compound & space group & case & theory & remark & result \\
\hline
ScAgCd2 & Fm-3m & using the ScAgZn2 cell parameters & HSE03 & without LO-TO splitting & highest Γ-point phonon frequency 273 cm⁻¹ \\
VTaP2 & Imm2 & - & DFT (PBEsol) & - & DOS near E_F (about ±0.2 eV) 0.221 states/eV per atom; avg. Fermi velocity v_F 2.618 10⁵ m/s; VRH shear modulus G 120.7 GPa; E_Hill 302.5 GPa; Poisson's ratio (Hill) 0.253; longitudinal wave velocity of the polycrystalline aggregate 6.522 km/s \\